Compound, Symmetry, System, Method, Result
Mg3In4, R-3, (01-12) surface, r²SCAN+rVV10, surface energy 0.61 J/m²
CaFe3Ga2, P6/mmm, -, DFT (r2SCAN), calculated band gap 0.00 eV